Crystal  Symmetry  System  Method  Volume [Å^3/atom]
Fe5CoPtNi  P4/mmm  -  MACE-MPA-0 (machine-learned potential)  12.4
MoVSn2Se8  P2/m  at 4 GPa  rev-vdW-DF2  21.5
MgCd2ZnO4  Pm  -  GGA-PBEsol  13.8
GeSi5  P3m1  ε_biax = +1.5% in the (0001) plane  MS2  21.0